## Ge2C in I-4m2
rSCAN results
atomic volume: 15.1 Å³ per atom

## SnSi3 in Cm
HISS results
atomic volume: 23.0 Å³ per atom

## AgInTe2O8 in C2/m
PBEsol results
atomic volume: 16.1 Å³ per atom

## HfW3Se7Te in P3m1
HSE06+D3(BJ) results
atomic volume: 20.5 Å³ per atom

## KRuF6 in P312
r²SCAN results
atomic volume: 18.4 Å³ per atom

## KAgF2 in P63/mmc
optB88-vdW results
atomic volume: 16.9 Å³ per atom

## InAuSb2 in P-4m2
HSE06 results
atomic volume: 31.6 Å³ per atom

## CoFe8 in I4/mmm
HISS results
atomic volume: 10.1 Å³ per atom